{"formula": "H interstitial near the SiO₂/4H-SiC(11-20) interface", "case": "distance to interface 1 = 4.3 Å, in a-SiO₂, CN(O) = 1 at q = +1, CN(Si) = 1 at q = -1", "xc": "TASK", "remark": "one site in one model; shallow levels aren't counted", "stable charge with the Fermi level at the VBM of 4H-SiC [e]": 1, "stable charge with the Fermi level at the CBM of 4H-SiC [e]": -1}